| crystal | symmetry | system | functional | remark | substitutional energy [eV] |
|---|---|---|---|---|---|
| WMoCuAl9 | P312 | Ga substituting for Al (site 4 of 4), 1 in 27 | PET-MAD-S 1.6 (machine-learned potential) | - | 0.2 |
| cubic BaFeO3 | Pm-3m | B substituting for O, 1 in 24 | r2SCAN | doubtful | -2.7 |
| Sr3Au4Cu2 | C2/m, monoclinic | copper-site silver (Ag_Cu), substituted fraction x = 1/6 | BEEF-vdW | doubtful: it includes the strain energy of another functional's geometry | -0.1 |
| monoclinic niobium ditelluride | - | niobium-site gold (Au_Nb) (site 2 of 2), substituted fraction x = 1/9 | optB88-vdW | doubtful: it includes the strain energy of another functional's geometry | 1.7 |